[transition-state theory on rev-vdW-DF2//r2SCAN+rVV10] amorphous SiO2 with 4.1 OH per nm², reaction O-H* + Hf(NMe2)4 → O-Hf(NMe2)3* + HNMe2 (Hf(NMe2)4 = tetrakis(dimethylamido)hafnium) at a full inhibitor layer of butyltrihydroxysilane (bound by Si(nBu)(OH)3 + H* → SiC4H11O2* + H2O; 2.8 per nm²), 1.45 nm² cell, gas at 10 Pa (remark: not checked against measurements; an unconfirmed saddle; one patch of a glass that a learned potential made; the slab has a lower form; with estimated vibrations): base-10 logarithm of the unimolecular rate constant from the adsorbed state in s⁻¹ at 250 °C = 2.7
[ωB97M-V/SMD//B3LYP-D4 with no outer waters] [Pt(C3H2O4)(H2O)2] (solvent: water), square planar, singlet, ligand bound by 2 carboxyl O; ligand, in any protonation state: malonate (remark: a structure keeps a stray imaginary mode): ε_HOMO = -9.637 eV, orbital energy of the possibly diffuse LUMO = 0.557 eV, implicit-solvent free energy of solvation = -187.0 kJ mol⁻¹, total dipole μ_tot = 17.99 D
[transition-state theory on optB88-vdW//r2SCAN+rVV10 (no better than guessing on published processes)] bare Ru(0001) versus amorphous SiO2 with 4.1 OH per nm², initial uptake of bis(2,4-dimethylpentadienyl)ruthenium after the inhibitor acetylacetone (enol) (100 Pa; a layer with a one-molecule gap in each cell wherever it stays), precursor at 10 Pa (remark: r2SCAN+rVV10 missed its lab check on sticking probabilities; first steps on ideal surfaces, not a film's selectivity; one patch of a glass that a learned potential made; the slab has a lower form; this approach missed its lab check on selectivity; uptake on Ru(0001) may be too high; uptake on SiO2 is rough): log10 of the relative uptake rate on Ru(0001) versus SiO2 at 250 °C = 1.8, log10 of the relative uptake rate on Ru(0001) versus SiO2 at 350 °C = 0.9
[DFT-r2SCAN] monoclinic ZrO2 [#14], complex of a fluorine substitutional on oxygen and fluorine in an interstitial position, in its lowest form at each charge (remark: the supercell may bias an open shell's anisotropy; not checked against measurements): algebraically smallest eigenvalue of Pij, the elastic dipole tensor, in the +1 charge state with EF at the valence-band edge (positive if the crystal expands) = -0.1 eV, intermediate principal value of the elastic dipole tensor (positive = expansive) for charge state +1, Fermi level at the VBM = 2.7 eV, maximum eigenvalue of the elastic dipole tensor Pij for q = +1 and EF = E_VBM (positive = expansive) = 8.1 eV
[ωB97X-D3(BJ)] gas-phase reaction between MoO2F2 and SiF2 yielding the insertion product MoO2(SiF3)F (remark: a species has a lower, rearranged form): reaction entropy ΔSr (298 K, 1 bar) = -155.4 J/(mol K), ΔZPVE from reactants to products = 7.4 kJ mol⁻¹
[RPBE ΔSCF on r2SCAN+rVV10 geometries] (2×2)-O/Ru(0001) (0.25 ML, hcp hollow), Hf atom (in C11H13Hf; bonded to 11 C, and to O of the surface) of reacted HfCp2Me2 (split into C11H13Hf (on O) and CH3 (on Ru)), coverage 0.99 per nm² (remark: its lab check passed, but had no case like this; its calibration, in a metal, may not carry over; other products may be lower; less sure for a transition metal in a compound): Hf 4f7/2 core-level binding energy relative to EF (calibrated against one experimental peak) = 15.54 eV
[r2SCAN ΔSCF on r2SCAN+rVV10 geometries] clean rutile SnO2(110), surface Sn atom (bonded to 5 O; 1.6 Å below the surface's top heavy atom; one of 6 alike) (remark: its lab check passed, but had no case like this): Sn 3d5/2 core-level shift excluding final-state screening, relative to the same line of the substrate = 0.78 eV
[rev-vdW-DF2] reaction Rh(hfac)* + O* → Rh(CF3C(O)CC(CF3)O)* + OH* on Rh(111), hfac: hexafluoroacetylacetonate (remark: this method missed its lab check): activation barrier from reactants adsorbed at infinite separation = 1.76 eV